1. α-quartz SiO2(0001) with 9.7 geminal silanols per nm², after adding 2.8 HF per nm², one impact of a neutral 25 eV Ar atom, incident along the normal, on a line that passes 1.49 Å from H 2.4 Å above the top and 1.65 Å from O 1.6 Å above the top, slab at 0 K: r2SCAN meta-GGA (remark: not checked against measurements; a longer run might end differently; one trajectory, not a mean) permanent energy change of the relaxed substrate and any sputtered or scattered species at rest, referenced to the unbombarded substrate and free projectile 1.29 eV
2. initially bare Si(100), with buckled dimers (p(2×2)), after adding 16.9 F per nm², one impact of a neutral 25 eV Ar atom, incident along the normal, aimed at a point 0.1 Å from the highest Si atom, on a line that passes 1.43 Å from F 0.7 Å above the top and 1.53 Å from F 0.7 Å above the top, slab at 0 K: RPBE on r2SCAN geometries (remark: not checked against measurements; one trajectory, not a mean) permanent energy change of the relaxed substrate and any sputtered or scattered species at rest, referenced to the unbombarded substrate and free projectile 3.39 eV
3. hydroxylated monoclinic HfO2(-111) with 2.3 terminal OH and 2.3 bridging OH per nm², after 4.6 exchanges per nm² of OH for F, one impact of a neutral 50 eV Ar atom, incident along the normal, aimed at a point 0.1 Å from the highest Hf atom, on a line that passes 1.88 Å from F 0.6 Å above the top and 0.10 Å from Hf 0.4 Å below the top, slab at 0 K: RPBE on r2SCAN geometries (remark: not checked against measurements; the pseudopotentials make the closest collision's repulsion too high; one trajectory, not a mean; too near zero to tell its sign) permanent energy change of the relaxed substrate and any sputtered or scattered species at rest, referenced to the unbombarded substrate and free projectile -0.07 eV
4. initially bare W(110) after adding 14.2 F per nm², one impact of a neutral 25 eV Ar atom, incident along the normal, aimed at a point 0.1 Å from the highest W atom, on a line that passes 1.27 Å from F 1.6 Å above the top and 1.48 Å from F 1.6 Å above the top, slab at 0 K: PBEsol on r2SCAN geometries (remark: not checked against measurements; one trajectory, not a mean) permanent energy change of the relaxed substrate and any sputtered or scattered species at rest, referenced to the unbombarded substrate and free projectile 10.22 eV
5. reconstructed a-Al2O3 surface with F, one impact of a neutral 35 eV Ar atom, incident along the normal, on a line that passes 1.32 Å from F 0.7 Å above the top and 1.45 Å from Al 0.5 Å below the top, slab at 0 K: RPBE on r2SCAN geometries (remark: not checked against measurements; one trajectory, not a mean; a learned potential made the glass) permanent energy change of the relaxed substrate and any sputtered or scattered species at rest, referenced to the unbombarded substrate and free projectile 0.66 eV